Simulation summary

β-Si3N4(10-10) with 4.5 NH2 and 4.5 NH per nm², recoil ejection of Si(NH2) from the surface, kick along the outward normal to the group Si(NH2) as a whole, which has 3 Si-N bonds to the surface and whose Si lies 2.23 Å below the highest atom, 1.32 nm² cell at 0 K, one trajectory after a recoil of 18.95 eV by r²SCAN molecular dynamics -> instantaneous restoring force experienced by the Si(NH2) moiety at time 5.92 fs 8.06 eV/Å, instantaneous restoring force experienced by the Si(NH2) moiety at time 11.97 fs 9.71 eV/Å, instantaneous restoring force experienced by the Si(NH2) moiety at time 19.59 fs 8.20 eV/Å, instantaneous restoring force experienced by the Si(NH2) moiety at time 29.4 fs 1.63 eV/Å, instantaneous restoring force experienced by the Si(NH2) moiety at time 40.43 fs 1.39 eV/Å, instantaneous restoring force experienced by the Si(NH2) moiety at time 52.43 fs 1.51 eV/Å